With PET-OMat-S (machine-learned potential), we obtain for SSeTe2Zn4 (Cm, #8) (-1.5% uniaxial strain along [010]) a V/N of 25.5 A^3/atom.
Calculations on Ta4ZrNbW2Co4 (Amm2) (+0.75% biaxial strain in the (001) plane) with r2SCAN yield a length of lattice vector a of 4.997 Å, a unit cell dimension b of 8.741 Å, a lattice parameter c of 8.434 Å, a crystal density of 13.62 g/cm³, an average nearest-neighbor distance of 2.557 Å and a minimum distance from Nb to its nearest neighbors of 2.618 Å.
With SevenNet-l3i5 (machine-learned potential), we obtain for Al4Sb3Se (Pmm2, #25) a frequency of the lowest Γ-point optical mode (negative values denote imaginary frequencies) of -47.57 cm-1.
Calculations on O6Se2Sn (P21/c, #14) (+2.4% biaxial strain in the (100) plane) with PBEsol yield a V/N of 15.5 A^3/atom.
Calculations on MgZnYSi2 (Pmmm) with HSE12 yield a density of states N(E) averaged over approximately E_F ± 0.4 eV of 0.234 states/eV per atom and a maximum zone-centre vibrational frequency of the computational cell of 484.5 cm-1.
Calculations on spinel GeNi2O4 (+2% biaxial strain in the (001) plane, other dimensions held) with PBEsol0 yield a maximum local spin moment of 1.733 μB, an E_strained − E_unstrained of 11.64 meV/atom and a mean in-plane normal stress in the tension-positive convention of 9.194 GPa. Experimentally, unstrained GeNi2O4 (spinel, Fd-3m) has an ordered moment of 2.2 μB (for Ni, neutron diffraction).
With r2SCAN, we obtain for TiNbRu3Ag intermetallic (Amm2, #38) a crystal density of 10.15 g/cm³, an average nearest-neighbor distance of 2.638 Å, a length of lattice vector a of 3.168 Å, a unit cell dimension b of 4.387 Å, a lattice parameter c of 12.99 Å and an average Ag-site bond length (14 nearest neighbors) of 2.883 Å.
Calculations on Ag3CdIn2Pd3Pt3 (Cmm2, #35) with PBEsol yield a density of states N(E) averaged over approximately E_F ± 0.4 eV of 0.284 states/eV per atom, a Hill shear modulus of 51.66 GPa, a Hill-averaged Young's modulus of 140.1 GPa, a Hill-averaged Poisson ratio of 0.356, a speed of sound (longitudinal, polycrystalline) of 4.157 km s⁻¹ and a v_t (polycrystal) of 1.965 km s⁻¹.